{"compound": "RbBa₂Bi₂O₇", "space_group": "I4mm", "method": "r²SCAN", "nearest neighbours (Bi–O) [Å]": 2.07, "nearest neighbours (Ba–O) [Å]": 2.55, "nearest neighbours (Rb–O) [Å]": 2.72}
{"compound": "Sr₂Ag₃Au", "space_group": "Fmmm", "method": "r²SCAN", "states at Fermi level with spin-orbit coupling [per eV per atom]": 0.33}